Computed values

| crystal | theory | remark | result |
|---|---|---|---|
| a single Co adatom on one layer of pseudomorphic Au on Ru(0001) | r2SCAN+rVV10 | not checked against measurements; the added element's arrangement is assumed | Ea for hopping along the fast-diffusion direction 0.081 eV |
| single Ru adatom on one layer of pseudomorphic W on Mo(110) | r2SCAN+rVV10 | not checked against measurements; the added element's arrangement is assumed | Ea for hopping along the fast-diffusion direction 0.860 eV |
| a single Mo adatom on Ta(110) with Ir in a quarter of its top layer | r2SCAN+rVV10 | not checked against measurements; the added element's arrangement is assumed | Ea for hopping along the fast-diffusion direction 1.557 eV; energy barrier for the exchange mechanism with a surface atom 1.361 eV |
| single Rh adatom on a pseudomorphic monolayer Rh film on Cu(111) | GGA-PBEsol | not checked against measurements; the added element's arrangement is assumed | Ea for hopping along the fast-diffusion direction 0.079 eV |
| adsorbed Mo monomer on compressively strained Rh(111) (1.5%, biaxial) | GGA-PBEsol | not checked against measurements | Ea for hopping along the fast-diffusion direction 0.415 eV |
| single W adatom on a bilayer of Ta adopting the in-plane lattice of W(110) | RPBE | not checked against measurements; the added element's arrangement is assumed | Ea for hopping along the fast-diffusion direction 0.659 eV |
| single cobalt adatom on Co(0001) under a 3% biaxial tensile strain | RPBE | not checked against measurements | Ea for hopping along the fast-diffusion direction 0.138 eV |
| single Ta adatom on the Ir(111) surface | r2SCAN+rVV10 | this method missed its lab check on barriers | Ea for hopping along the fast-diffusion direction 0.580 eV |
| a single Al adatom on Al(111) with Si in a quarter of its top layer | r2SCAN+rVV10 in VASP | not checked against measurements; the added element's arrangement is assumed | Ea for hopping along the fast-diffusion direction 0.300 eV |
| a single Cu adatom on bare TiN(111), ending in Ti | RPBE | the same calculation in r2SCAN+rVV10 missed its lab check on barriers; the program warned about an electronic state; the slab's magnetism may be an artefact | Ea for hopping along the fast-diffusion direction 0.097 eV |